First-principles data

Formula & System & Functional & ¹⁷O A$_{iso}$ [MHz] & Uniaxial hyperfine constant b of the oxygen-17 nucleus (A∥ = a + 2b) [MHz] & e²qQ/h for ¹⁷O [MHz] & η & Integrated spin magnetization in the atom's Voronoi volume [electrons] & Site-projected net spin of s character (PAW sphere) [electrons] \\
\hline
baddeleyite (zirconia) & niobium atom occupying a zirconium lattice site adjacent to an yttrium atom occupying a zirconium lattice site, charge +1, spin 1/2, about C1 symmetry, nucleus: O with 3 Zr at 2.03 to 2.17 Å, 2.77 Å from the atom with the most spin & HSE & -9.58 & -9.53 & -1.31 & 0.76 & 0.055 & 0.002 \\